Calculated properties

Calculations on a neutral Rb monovacancy in RbC2N3 (Pbcm, orthorhombic) (pure-element reservoirs, 24-atom supercell) with GGA-PBE (remark: doubtful: it includes the strain energy of another functional's geometry) yield a formation enthalpy of 5.0 eV.

With MACE-MPA-0 (machine-learned potential), we obtain for a neutral N monovacancy in ordered Hf0.5Zr0.5N (P-6m2, hexagonal) (pure-element reservoirs, 36-atom supercell) a formation enthalpy of 3.1 eV.

Calculations on neutral interstitial K in B1 KCl (32-atom cell, Cl-rich growth conditions) with SevenNet-0 (machine-learned potential) yield a formation enthalpy of 4.0 eV.

Calculations on a neutral S vacancy (site 2 of 5) in Hf3S5Se (P3m1) (36-atom cell, from the pure elements) with PBE+D3(BJ) (remark: doubtful) yield a formation enthalpy of 4.3 eV.

Calculations on a neutral F monovacancy in scheelite-type CaZnF4 (pure-element reservoirs, 24-atom supercell) with SevenNet-l3i5 (machine-learned potential) yield a formation enthalpy of 5.4 eV.

Calculations on a neutral N monovacancy in ordered Zr0.5Ti0.5N (P3m1, trigonal) (pure-element reservoirs, 36-atom supercell) with GGA-PBEsol (remark: doubtful: it includes the strain energy of another functional's geometry) yield a formation enthalpy of 3.6 eV.

With MACE-MPA-0 (machine-learned potential), we obtain for a neutral C vacancy in Si2CGe (R3m) (28-atom cell, from the pure elements) a formation enthalpy of -0.7 eV.

With r²SCAN, we obtain for a neutral In monovacancy (next to 4 As) in ordered InP0.25As0.75 (Amm2, orthorhombic) (pure-element reservoirs, 32-atom supercell) (remark: doubtful: it includes the strain energy of another functional's geometry) a formation enthalpy of 3.8 eV.

With PET-MAD-S 1.6 (machine-learned potential), we obtain for a neutral Si monovacancy (next to 1 C) in Si4CGe3 (Amm2, orthorhombic) (pure-element reservoirs, 32-atom supercell) a formation enthalpy of 1.6 eV.

Calculations on neutral H in an interstitial position in Sr4PtAu3As4 (P6_3/mmc, hexagonal) (pure-element reservoirs, 24-atom supercell) with GGA-PBE yield a formation enthalpy of 0.5 eV.

With GGA-PBEsol, we obtain for neutral H in an interstitial position in face-centered cubic Cu (pure-element reservoirs, 27-atom supercell) (remark: doubtful: it includes the strain energy of another functional's geometry) a formation enthalpy of 0.0 eV.

With PW91, we obtain for a neutral As monovacancy (next to 4 In) in ordered In0.5Ga0.5As (R3m, rhombohedral) (pure-element reservoirs, 32-atom supercell) (remark: doubtful: it includes the strain energy of another functional's geometry) a formation enthalpy of 2.1 eV.

As measured, Si (Fd-3m) has a vacancy formation energy of 3.6 eV (EPR). With MACE-MPA-0 (machine-learned potential), we obtain for the neutral vacancy in BC8 Si (pure-element reservoirs, 32-atom supercell) a formation enthalpy of 1.8 eV.

With PET-OMat-S (machine-learned potential), we obtain for neutral H in an interstitial position in trigonal Se (P3_221, trigonal) (pure-element reservoirs, 27-atom supercell) (remark: doubtful: it includes the strain energy of another functional's geometry) a formation enthalpy of 0.9 eV.

With GGA-PBE, we obtain for a neutral Mo monovacancy (next to 3 S and 3 Te) in TiMo3S4Te4 (P3m1, trigonal) (pure-element reservoirs, 36-atom supercell) (remark: doubtful: it includes the strain energy of another functional's geometry) a formation enthalpy of 3.5 eV.

Calculations on a neutral C vacancy in Ti2CN (R-3m) (28-atom cell, from the pure elements) with GGA-PBE yield a formation enthalpy of 0.8 eV.

Calculations on a neutral Se vacancy in ZrSnS3Se (P3m1) (24-atom cell, from the pure elements) with r2SCAN+D3(BJ) yield a formation enthalpy of 3.6 eV.

Calculations on a neutral Si vacancy in SiO2 (I-4) (36-atom cell, O-rich) with RPBE (remark: doubtful: it includes the strain energy of another functional's geometry) yield a formation enthalpy of 5.3 eV.

Calculations on a neutral Mn monovacancy in galaxite (MnAl2O4) (pure-element reservoirs, 28-atom supercell) with RPBE (remark: doubtful: it includes the strain energy of another functional's geometry) yield a formation enthalpy of 3.9 eV.

With MACE-MPA-0 (machine-learned potential), we obtain for a neutral O vacancy (site 8 of 8) in Cd3Al2SnO8 (Cm) (28-atom cell, from the pure elements) a formation enthalpy of 2.6 eV.

Calculations on a neutral As vacancy (next to 2 Al and 2 Ga) in GaAl2As3 (Imm2) (30-atom cell, from the pure elements) with PET-OMat-S (machine-learned potential) yield a formation enthalpy of 3.4 eV.

Calculations on a neutral As monovacancy (3-fold site) in As2S3 (C2/m, monoclinic) (30-atom cell, As-rich growth conditions) with LAK (remark: doubtful: it includes the strain energy of another functional's geometry) yield a formation enthalpy of 1.1 eV.

With revPBE, we obtain for a neutral P monovacancy (site 2 of 3) in ordered Ga0.75Al0.25P0.75As0.25 (R3m, rhombohedral) (pure-element reservoirs, 32-atom supercell) (remark: doubtful: it includes the strain energy of another functional's geometry) a formation enthalpy of 2.9 eV.

Calculations on a neutral Pd monovacancy in Pt3PdSi4 (Pm, monoclinic) (pure-element reservoirs, 32-atom supercell) with GGA-PBEsol yield a formation enthalpy of 1.8 eV.